Q: What does r2SCAN give for CaScPd in P4/nmm?
A: The bulk modulus B0 is 49 GPa.

Task: estimate the r2SCAN result for Sr2Ag3AuAl4 in P-4m2.
Answer: bulk modulus B0 66 GPa